Calculated properties

[GGA-PBEsol] cubic Cu (copper) [Fm-3m], molybdenum as a solute on the (111) face, surface: unreconstructed (557), step type: A, terrace width: 12.4 Å, step length per Mo: 7.6 Å, substitution site: step-edge Cu: Mo site moment, m(Mo) = 2.1 Bohr magnetons